Calculated properties

OH-terminated m-ZrO2(-111) (4.5 bridging OH nm⁻²), surface Zr atom (bonded to 6 O, and to O of the adsorbate; 1.6 Å below the adsorbate-free surface's top heavy atom) beside intact adsorbed Mo(CO)6, areal coverage of 0.75 per square nanometer
functional: r²SCAN+rVV10
smallest bonded Zr–O distance: 1.99 angstrom
longest Zr-O bond distance: 2.32 angstrom
surface–adsorbate Zr–O bond length: 2.61 angstrom